Computed values

| Crystal | Space group | Theory | Remark | Result |
|---|---|---|---|---|
| MgCu6O7 | C2/m | LDA | - | electronic density of states near the Fermi level (within about 0.4 eV) 0.663 states/eV per atom; largest local magnetic moment (spin contribution) 0.000 Bohr magnetons |
| tetragonal Ta3GeO8 | I-42m | WC | doubtful | electronic density of states near the Fermi level (within about 0.4 eV) 0.330 states/eV per atom |